First-principles data

Br2CoO3Sb2, two-dimensional structure | r2SCAN+rVV10 | EA 3.92 eV
Hf2N5NbZr2 (No. 44), (010) face, 4.5 Å film | HSE06 (remark: doubtful: it includes the strain energy of another functional's geometry) | surface formation energy 1.45 J/m2
CrS8Sb3 (No. 166), neutral F interstitial (F_i), 24-atom cell | HSE12s | net magnetic moment of the simulation cell (spin only) 4.252 μ_B | largest atomic spin magnetic moment 2.844 μ_B
Cs2ThI6 (P-3m1), (10-10) surface, 21.7 Å film | HSE06 | calculated minimum direct band gap 4.134 eV
F6OsRb2 (No. 225) | SevenNet-l3i5 (machine-learned potential) | bulk modulus B_0 14 GPa
AuHfN (No. 166), (11-20) face, 10.5 Å film | HISS (remark: doubtful: it includes the strain energy of another functional's geometry) | surface formation energy 1.50 J/m2
SnSSe (C2/c), sheet, 3 layers | mBEEF | ionisation energy 6.82 eV
GeHf (No. 225), (001) face, 10.7 Å film | r2SCAN+SOC | surface formation energy 1.02 J/m2
Pb6STe5 (No. 164), (10-10) face, 7.8 Å film | HSE06 | EA 4.01 eV
AgSr4 (No. 87), (001) face, 6.0 Å film | PBEsol (remark: doubtful) | N(E) within ~0.2 eV of E_F 1.298 states/eV per atom
Cl6Cu2LaTl (No. 148) | PBEsol | cell volume per atom 29.7 Å³/atom
InNi3S2Sn (No. 166) | PBEsol+DMFT | largest lasting magnetic moment of any d shell in the paramagnetic regime 0.061 μ_B | largest unscreened (instantaneous) d-shell local moment 0.982 μ_B
BaCo2B2 (I4/mmm), (101) surface, 13.7 Å film | r2SCAN | surface formation energy 1.70 J/m2
SrAgIn2Sn (I4mm), (100) surface, 6.9 Å film | HSE06 | N(E) within ~0.2 eV of E_F 0.326 states/eV per atom
B2MoNi (No. 11), (010) face, 9.1 Å film | r2SCAN | N(E) within ~0.2 eV of E_F 0.344 states/eV per atom
Cu2SnTe3 (Cm), Si substituting for Cu, 1 in 10 | r2SCAN | substitutional energy 2.12 eV
tantalum disulfide (TaS2) (No. 166), In-on-Ta substitution (InTa), 8.33% In | HSE06+D3(BJ) (remark: doubtful: the cells may differ in a second way, such as a distortion that only some of them made, so their differences needn't come from the stated change) | N(E) within ~0.4 eV of E_F 0.186 states/eV per atom
CsGeS5Ta (No. 2) | HSE12 | calculated minimum direct band gap 2.177 eV
LaAuO3 (P21/m), (100) surface, 15.3 Å film | HSE06 | ionisation energy 5.20 eV
hexagonal PtSn, Zn-on-Sn substitution (ZnSn), 1 in 24 | PET-OMat-S (machine-learned potential) | substitutional energy 0.46 eV
As2BiSbSe2Te4 (No. 6) | B1WC (remark: doubtful: it includes the strain energy of another functional's geometry) | ΔH_mix relative to Bi3SbSe2Te4 (R3m) and As3SbSe2Te4 (R3m) 16.44 meV/atom
Ba2GeO2S2 (P21/m) | HSE06 | cell volume per atom 22.6 Å³/atom
BaInOSr2 (No. 123), neutral O vacancy (VO), 30-atom cell, from the pure elements | PBEsol | energy of formation 6.14 eV
KH (Fm-3m), Cs substituting for K, 1 in 16 | r2SCAN | substitutional energy 0.28 eV
Au2HfZr (No. 99), neutral Au-on-Hf antisite defect (AuHf), 32-atom cell | r2SCAN | average outward displacement of the defect's nearest neighbors 0.001 Å | maximum host-atom displacement Δr_max 0.060 Å
HfTi4C5 (C2/m), (100) surface, 8.9 Å film | r2SCAN | surface formation energy 4.12 J/m2
Ge3Nb4W (No. 15), neutral W vacancy (VW), 32-atom cell | HSE06 (remark: doubtful: the average over energy may be far from the value at the Fermi level itself, and can even change the other way) | N(E) within ~0.4 eV of E_F 0.461 states/eV per atom
germanium ditelluride (GeTe2) (No. 122), (110) face, 16.4 Å film | r2SCAN (remark: doubtful: it includes the strain energy of another functional's geometry) | surface formation energy 0.41 J/m2
Ru4Rh (P-3m1), (0001) surface, 21.3 Å film | MACE-MPA-0 (machine-learned potential) | surface formation energy 1.95 J/m2
SrZn, slab cut parallel to the (001) plane, about 12 Å thick, with Hg for the outermost Zn | PBEsol | N(E) within ~0.2 eV of E_F 0.933 states/eV per atom
AgLa2Ni2 (No. 127), (101) face, 11.8 Å film | HISS | electron work function 2.72 eV
Zr2GaSb3 (P-4m2), neutral Sb vacancy (9-fold site), 24-atom cell, from the pure elements | r2SCAN+rVV10 (remark: doubtful: it includes the strain energy of another functional's geometry) | energy of formation 2.97 eV